Computed values

crystal	symmetry	case	method	result
TaNbO₅(010) surface	Cm, monoclinic	5.8 Å thick	AM05	ionization potential 5.92 eV
Ga₂AlAs₃(100) surface	Imm2, orthorhombic	6.0 Å thick	PBE+D3(BJ)	calculated smallest direct gap 0.776 eV